{"compound": "aqueous Ge-Si oxidation by CH3CO3H (SiGe cluster model: Ge(SiH3)(OH)2-SiH3)", "system": "with 3 extra water molecules treated explicitly, 1 mol L⁻¹ etchant, oxidation via a multistep mechanism", "method": "ωB97M-V/SMD//B3LYP-D4", "remark": "this method missed its lab check", "Gibbs free energy of the reactant complex relative to the separated reactants at 25 °C [kJ mol⁻¹]": 17.6, "ΔG_TS1 vs. isolated reactants (Ge–O bond making plus 3 H transfers, T = 25 °C) [kJ mol⁻¹]": 68.6, "relative free energy ΔG of the adduct IM1 at 25 °C (separated reactants taken as zero) [kJ mol⁻¹]": 24.4, "Gibbs energy of the second transition state relative to the separated reactants (Si-O forms and Ge-O breaks, 25 °C) [kJ/mol]": 74.3, "Gibbs energy of the second intermediate relative to the separated reactants (with the bond whole, 25 °C) [kJ/mol]": 60.4, "Gibbs energy of the third transition state relative to the separated reactants (Ge-O forms, Ge-Si breaks, O-O breaks and 2 H transfers, 25 °C) [kJ/mol]": 70.3}
{"compound": "parallel-plate capacitor of wurtzite-type Al0.67Sc0.33N(0001) with both Mo(110) plates grounded", "system": "8 cation planes thick, ordered alloy with zigzag chains of the rarer cation, bcc Mo strained to fit the film, abrupt single-domain model, with 2/3 N added for each outermost cation at its top interface, polarized away from the top interface", "method": "r2SCAN+rVV10", "remark": "not checked against measurements; an electrode reconstructed", "P_z(film center)/P_z(bulk) [%]": 98}
{"compound": "H3O⁺-mediated Ga–O bond hydrolysis in Ga(OH)2(H2O)–OGa(OH)2(H2O) (Ga2O3 cluster model) in aqueous solution", "system": "explicit solvation by 3 extra waters, 1 molar etchant, hydrolytic mechanism", "method": "LC-ωPBE-D3(BJ)/SMD//B3LYP-D4", "remark": "this method missed its lab check; includes the metal's uptake of water; the metal may hold too few waters; forms with a further bridge, which can be much lower, were left out", "Gibbs free energy of the reactant complex relative to the separated reactants at 25 °C [kJ mol⁻¹]": -8.2, "relative Gibbs free energy of the Ga–O cleavage TS at 25 °C (separated reactants = 0) [kJ mol⁻¹]": 25.3, "free energy of the product complex with respect to the isolated reactants at 25 °C [kJ mol⁻¹]": -0.3}
{"compound": "quartz (SiO2)", "space_group": "P3221", "system": "pair made of a fluorine substitutional on oxygen and an aluminum substitutional on silicon, charge +1, spin 1/2, about C1 symmetry, nucleus: Al with 3 O at 1.65 to 1.72 Å and 1 F at 1.81 Å, part of the defect, 1.72 Å from the atom with the most spin", "method": "DD-PBE0 on HSE06 geometries", "remark": "HSE06, which gave the structure, may spread the hole too far; the isotropic part lacks core polarization", "²⁷Al Fermi contact coupling A_iso [MHz]": -48.7, "b(²⁷Al) = (A_∥ − A_iso)/2 [MHz]": 1.35}